Computed values

crystal & space group & method & remark & energy of formation [eV/atom] \\
\hline
GeSi$_2$Sn$_2$ & R3m & optB88-vdW & doubtful: it includes the strain energy of another functional's geometry & 0.14 \\
As$_3$Ga$_3$InSb & Pm & SG4 & - & -0.17 \\
AlInZr$_6$ & P4/mmm & DFT-r2SCAN & - & -0.32 \\
BiF$_{12}$MgSb & P1 & rVV10 & - & -2.42 \\
MgLa2ZrO6 & R-3 & DFT-r2SCAN & - & -3.58 \\
CHf$_2$Mg & P6$_3$/mmc & DFT (LDA) & doubtful: it includes the strain energy of another functional's geometry & -0.51 \\
AlCa$_2$F$_8$ & C2/m & DFT-r2SCAN & - & -3.65 \\
Cd$_2$Mg$_2$S$_3$Te & Cm & r2SCAN+D3(BJ) & doubtful: it includes the strain energy of another functional's geometry & -1.12 \\